Calculated properties

| formula | space group | theory | remark | result | experimental value |
|---|---|---|---|---|---|
| K2SrZn2H8 | R-3m | DFT (r2SCAN) | - | electron density-of-states effective mass 1.5 m0; effective density of states at the conduction band edge at 300 K 4.5e+19 per cm³; energy difference between the first and second conduction bands 0.00 eV; hole effective mass m_p* 2.0 m0; hole DOS mass m_dh 9.6 m0; valence band effective density of states N_v at 300 K 7.4e+20 per cm³ | - |
| Y3Ir2Ga7 | Cmmm | DFT (r2SCAN) | - | ε′(633 nm) -4.6; absorptive part ε_2 of the complex permittivity for 633 nm light 21 | - |
| TaPd2Pt8 | C2/m | DFT (r2SCAN) | - | single-crystal elastic constant C44 111 GPa; single-crystal elastic constant C55 66.5 GPa; single-crystal elastic constant C66 105 GPa; single-crystal elastic constant C15 -17.6 GPa; single-crystal elastic constant C25 5.0 GPa; single-crystal elastic constant C35 11.3 GPa | - |
| AgTeSe3 | C2/m | r2SCAN+rVV10 | - | imaginary part of the interband dielectric function at 0.5 eV 1.3; imaginary part of the interband dielectric function at 0.75 eV 2.0; imaginary part of the interband dielectric function at 1 eV 6.0; imaginary part of the interband dielectric function at 1.25 eV 9.2; imaginary part of the interband dielectric function at 1.5 eV 16; imaginary part of the interband dielectric function at 2 eV 31 | - |
| KLaPdO3 | C2/m | DFT (r2SCAN) | - | pressure derivative of the band gap 2.3 meV/GPa; calculated band gap volume deformation potential -0.15 eV; calculated change in the smallest direct energy gap per unit volumetric strain -0.79 eV; bulk modulus of elasticity 67.8 GPa | - |
| LaScMgSn2 | I-4m2 | DFT (r2SCAN) | - | shear modulus 33.8 GPa; Young's modulus (Y) 85.5 GPa; Poisson's ratio ν 0.26; ρ 5.45 g/cc; bulk modulus of elasticity 60.1 GPa; elastic anisotropy index Aᵁ 0.09 | - |
| RhPtZn3Sn2 | P63/mmc | DFT (r2SCAN) | - | single-crystal elastic constant C11 174 GPa; single-crystal elastic constant C12 106 GPa; single-crystal elastic constant C13 89.8 GPa; single-crystal elastic constant C33 207 GPa; single-crystal elastic constant C44 46.8 GPa | - |
| TmFe6Sn6 | P6/mmm | DFT (r2SCAN) | - | Tm-5d N(E_F) per eV per Tm atom 0.71; Fe-3d N(E_F) per eV per Fe atom 0.54; Sn-5s N(E_F) per eV per Sn atom 0.038; Sn-5p N(E_F) per eV per Sn atom 0.17 | - |
| Mg6Ag5Ga | Cmmm | DFT (r2SCAN) | - | optical absorption per unit volume of a small spherical particle in water between 400 and 700 nm 9.2 μm²/μm³; optical absorption per unit volume of a small spherical particle in water between 700 and 1350 nm 2.6 μm²/μm³ | - |
| Ce4Ga2O4S5 | P1 | hybrid DFT (HSE06) | - | calculated direct gap E_g^dir 0.27 eV | - |
| ScNb4C4 | I4/m | DFT (r2SCAN) | - | shear modulus 158 GPa; Young's modulus (Y) 384 GPa; Poisson's ratio ν 0.22; ρ 6.73 g/cc; bulk modulus of elasticity 224 GPa; elastic anisotropy index Aᵁ 0.17 | - |
| Cu8Ge2Si | Immm | DFT (r2SCAN) | - | ω_p 5.95 eV; √⟨v_F²⟩ 9.22 ×10⁵ m/s; λ × ρ_0 13.3 ×10⁻¹⁶ Ω m²; smallest principal plasma frequency 5.38 eV; max. plasma freq. 6.67 eV; ρ × λ (best axis) 10.6 ×10⁻¹⁶ Ω m² | - |
| AuAlS2 | C2/c | r2SCAN+rVV10 | - | formation energy relative to the convex hull 159 meV atom⁻¹; cohesive energy E_c 4.12 eV atom⁻¹; ρ 4.75 g/cc; formation energy E_f calculated with spin–orbit coupling (SOC) -0.675 eV atom⁻¹ | - |
| L12 MnPt3 | - | DFT (r2SCAN) | metallic, and in good metals electrons carry most of the heat | electronic thermal conductivity at 300 K from the Wiedemann–Franz law (PBEsol) 95 W/m·K; Pugh's ratio B/G 2.45; longitudinal wave velocity 4.45 km/s; transverse sound velocity 2.29 km/s; average sound velocity 2.56 km/s; Debye temperature (Θ_D) 310 K; κ_min 0.83 W/m·K | - |
| fluorosulfuryl azide (N3SO2F) | Cc | r2SCAN+rVV10 | - | average partial charge on nitrogen by Bader partitioning -0.14 e; average partial charge on sulfur by Bader partitioning 3.83 e; average partial charge on oxygen by Bader partitioning -1.34 e; average partial charge on fluorine by Bader partitioning -0.71 e | - |
| AlB2-type U2Ti | - | DFT (r2SCAN) | - | shear modulus 138 GPa; Young's modulus (Y) 311 GPa; Poisson's ratio ν 0.12; ρ 16 g/cc; bulk modulus of elasticity 137 GPa; elastic anisotropy index Aᵁ 0.06 | density 15.2 g/cm³ |
| SrPdPt2 | R-3m | DFT (r2SCAN) | - | shear modulus 56.4 GPa; Young's modulus (Y) 149 GPa; Poisson's ratio ν 0.32; ρ 12.6 g/cc; bulk modulus of elasticity 137 GPa; elastic anisotropy index Aᵁ 0.14 | - |
| MnFeIrAl | F-43m | DFT (r2SCAN) | - | reflection dip wavelength λ_dip 510 nm; reflectance R(λ_dip) 49 % | - |
| BaSr3Mg | C2/m | DFT (r2SCAN) | - | ρ 2.78 g/cc | - |
| Ta4ZnC2As | P-6m2 | DFT (r2SCAN) | - | reflectance at 450 nm 47 %; reflectance at 550 nm 49 %; reflectance at 633 nm 52 %; reflectance at 650 nm 53 % | - |
| Mg2Ga6Ge | Immm | DFT (r2SCAN) | - | reflectance at 450 nm 85 %; reflectance at 550 nm 84 %; reflectance at 633 nm 85 %; reflectance at 650 nm 85 % | - |
| NaCaRhCl6 | P-31c | r2SCAN+rVV10 shifted to the HSE06 gap | - | optical absorption edge at 1 μm⁻¹ (direct transitions only) 3.57 eV; calculated absorption edge offset above E_g 0.06 eV; optical absorption edge at 10 μm⁻¹ (direct transitions only) 3.73 eV; direct contribution to the absorption coefficient at 589 nm 0.00 per μm; photovoltaic efficiency limit of a 0.5 μm film from direct optical transitions 1.0 % | - |
| TiFe14Ge | Cmmm | DFT (r2SCAN) | - | total magnetic moment per atom 2.14 μB per atom | - |
| Fr3MnBr5 | I4/mcm | r2SCAN+U+rVV10 shifted to the HSE06 gap | - | optical absorption edge at 1 μm⁻¹ (direct transitions only) 4.77 eV; calculated absorption edge offset above E_g 0.15 eV; optical absorption edge at 10 μm⁻¹ (direct transitions only) 5.94 eV; direct contribution to the absorption coefficient at 589 nm 0.00 per μm; photovoltaic efficiency limit of a 0.5 μm film from direct optical transitions 0.0 % | - |
| AgTeO4 | P2/m | r2SCAN+rVV10 | - | total magnetic moment per atom 0.00 μB per atom | - |
| CsLa(SeO4)2 | P-3 | DFT (r2SCAN) | - | Se–O nearest-neighbor distance 1.62 Å; La–O nearest-neighbor distance 2.40 Å; Cs–O nearest-neighbor distance 3.34 Å | - |
| Ca2Au2Ga3 | C2/m | DFT (r2SCAN) | metallic, and in good metals electrons carry most of the heat | Pugh's ratio B/G 2.29; longitudinal wave velocity 3.75 km/s; transverse sound velocity 1.97 km/s; average sound velocity 2.20 km/s; Debye temperature (Θ_D) 240 K; κ_min 0.57 W/m·K | - |
| CaZrPt | P4/nmm | DFT (r2SCAN) | - | imaginary part of the interband dielectric function at 3 eV 6.9; imaginary part of the interband dielectric function at 5 eV 9.9 | - |
| Cu2NiGeO4 | P2/m | r2SCAN+U | - | electron density-of-states effective mass 0.58 m0; effective density of states at the conduction band edge at 300 K 1.1e+19 per cm³; separation between the lowest conduction band and the next one of the same spin 1.32 eV; hole effective mass m_p* 1.9 m0; hole DOS mass m_dh 2.6 m0; valence band effective density of states N_v at 300 K 1e+20 per cm³ | - |
| V3Zn3N | Fd-3m | DFT (r2SCAN) | - | ω_p 1.87 eV; √⟨v_F²⟩ 1.47 ×10⁵ m/s; λ × ρ_0 22.5 ×10⁻¹⁶ Ω m² | - |
| ScAlF6 | Fm-3m | DFT (r2SCAN) | - | electron density-of-states effective mass 31 m0; effective density of states at the conduction band edge at 300 K 4.4e+21 per cm³; energy difference between the first and second conduction bands 0.00 eV; hole effective mass m_p* 3.6 m0; hole DOS mass m_dh 17 m0; valence band effective density of states N_v at 300 K 1.7e+21 per cm³ | - |
| C17H15N3S2 | P-1 | r2SCAN+rVV10 | - | electron band mass 5.00 m0 | - |